[GGA-PBEsol] orthorhombic InAlAsBi (Pmm2): bulk elastic modulus = 49 GPa
[r²SCAN] cubic TiSiO4 (F-43m), using the SnSiO4 cell parameters: bulk elastic modulus = 86 GPa
[SevenNet-0 (machine-learned potential)] trigonal MgCoO2 (P3m1): bulk elastic modulus = 118 GPa
[PET-OMAD-S (machine-learned potential)] rhombohedral GeSi4C5 (R3m): bulk elastic modulus = 206 GPa
[PET-OMat-S (machine-learned potential)] tetragonal TiAl3 (I4/mmm), using the ZrAl3 cell parameters: bulk elastic modulus = 69 GPa; vs lab value: unstrained TiAl3 (tI8, I4/mmm): bulk modulus 105.6 GPa (polycrystal, average of single-crystal constants)
[MACE-MPA-0 (machine-learned potential)] rhombohedral YGaO3 (R32): bulk elastic modulus = 158 GPa
[SevenNet-l3i5 (machine-learned potential)] orthorhombic Mg3NiSi2O8 (Pmc21): bulk elastic modulus = 120 GPa
[SevenNet-l3i5 (machine-learned potential)] Ru2AsSi (Fm-3m): bulk elastic modulus = 213 GPa
[r²SCAN] Nb: bulk elastic modulus = 174 GPa; vs lab value: bulk modulus 170 GPa (polycrystal, 293 K)
[GFN1-xTB (tight binding)] C (Fd-3m): bulk elastic modulus = 530 GPa; vs lab value: bulk modulus 445 GPa (diamond, adiabatic)
[MACE-MPA-0 (machine-learned potential)] monoclinic Li2ZnO2 (P21/c): bulk elastic modulus = 71 GPa
[MACE-MPA-0 (machine-learned potential)] orthorhombic TlNbO4 (Cmmm): bulk elastic modulus = 131 GPa
[GGA-PBE] L12 Pd3Sn (Pm-3m): bulk elastic modulus = 150 GPa
[GGA-PBEsol] cubic YN (Fm-3m), using the ScN cell parameters: bulk elastic modulus = 425 GPa
[MACE-MPA-0 (machine-learned potential)] beta′-ZnAg: bulk elastic modulus = 87 GPa
[SevenNet-l3i5 (machine-learned potential)] triclinic YScIn2N4 (P-1): bulk elastic modulus = 164 GPa
[PET-OMat-S (machine-learned potential)] tetragonal Zn2Cd3S4Te (I-4m2): bulk elastic modulus = 53 GPa
[PET-MAD-S 1.6 (machine-learned potential)] tetragonal MgCu2HfTe4 (I-4): bulk elastic modulus = 49 GPa
[r²SCAN] Au: bulk elastic modulus = 156 GPa; vs lab value: bulk modulus 173.2 GPa (300 K)
[GGA-PBE] La2PN (P4/mmm), on the lattice of Y2PN: bulk elastic modulus = 172 GPa
[PET-OMAD-S+D3(BJ) (machine-learned potential)] monoclinic Mo4S7Se (Cm): bulk elastic modulus = 78 GPa
[PET-OMat-S (machine-learned potential)] rutile HfO2: bulk elastic modulus = 211 GPa; vs lab value: HfO2 (PbCl2 type, Pnma): bulk modulus 340 GPa
[r²SCAN] cubic Ta4C3N (Pm-3m): bulk elastic modulus = 344 GPa
[PET-OMat-S (machine-learned potential)] monoclinic Ni3Cu3Sn2 (Pm): bulk elastic modulus = 137 GPa
[PET-OMat-S (machine-learned potential)] cubic KCuH3 (Pm-3m): bulk elastic modulus = 56 GPa
[PET-OMat-S (machine-learned potential)] tetragonal Mn3Se2 (P4mm): bulk elastic modulus = 52 GPa
[PET-OMAD-S (machine-learned potential)] trigonal MgCu2N2 (P-3m1): bulk elastic modulus = 151 GPa
[PET-MAD-S 1.6 (machine-learned potential)] TiMoSi2 (Pmmm): bulk elastic modulus = 151 GPa
[GGA-PBEsol] tetragonal Li4SrSe2I2 (P4/mmm): bulk elastic modulus = 24 GPa
[MACE-MPA-0 (machine-learned potential)] bcc As, under 0.5 GPa: bulk elastic modulus = 68 GPa; vs lab value: As (R-3m) at ambient pressure: bulk modulus 59 GPa
[GGA-PBE] monoclinic InAl3O6 (Cm): bulk elastic modulus = 159 GPa
[r²SCAN] B2 RhAl: bulk elastic modulus = 216 GPa